Calculated properties

We ran HSE06 on Al on Ti's site next to interstitial H in anatase TiO2 in I41/amd (remark: the host may rearrange around Al_Ti(+1)) and found that its pairing energy (energy released on pairing) for Fermi level at the host's own trapped hole's level is 0.04 eV. When the Ga-Ta pair (Ga$_\text{Hf}$–Ta$_\text{Hf}$) in ordered Hf$_{0.5}$Zr$_{0.5}$O$_{2}$ in Pc, No. 7 (modeled as an ordered alloy) is calculated with HSE06 (remark: the host may rearrange around Ga_Hf–Ta_Hf(+2); the host may rearrange around Ga_Hf(+1)), the pairing energy (energy released on pairing) for Ga$_\text{Hf}$[+] + Ta$_\text{Hf}$[+] → (Ga$_\text{Hf}$–Ta$_\text{Hf}$)[2+] is 0.07 eV. We ran HSE06 on the As-Sn pair (As$_\text{C}$–Sn$_\text{C}$) in cubic diamond (carbon) (remark: As_C–Sn_C(+1) may not be converged) and found that its pairing energy (energy released on pairing) for As$_\text{C}$[+] + Sn$_\text{C}$[0] → (As$_\text{C}$–Sn$_\text{C}$)[+] is -2.90 eV. When the Hf-Zr pair (Hf$_\text{Si}$–Zr$_\text{Si}$) in quartz (silicon(IV) oxide) in P3$_{2}$21, No. 154 is calculated with r2SCAN, the pairing energy (energy released on pairing) for Hf$_\text{Si}$[0] + Zr$_\text{Si}$[0] → (Hf$_\text{Si}$–Zr$_\text{Si}$)[0] is -0.23 eV and the pairing energy (energy released on pairing) for Hf$_\text{Si}$[0] + Zr$_\text{Si}$[−] → (Hf$_\text{Si}$–Zr$_\text{Si}$)[−] is 0.25 eV.